Simulation summary

Compound & Space group & Case & Method & Mean density of states in a window of roughly ±0.4 eV centred on E$_{F}$ [states/eV per atom] \\
\hline
Ti3C2N & C2/m & Hf substituting for Ti (site 2 of 2), 1 in 15 & PBEsol & 0.262 \\
Y8SiTe3Se3 & R-3m & Br substituting for Se, 1 in 6 & HSE06 & 0.363 \\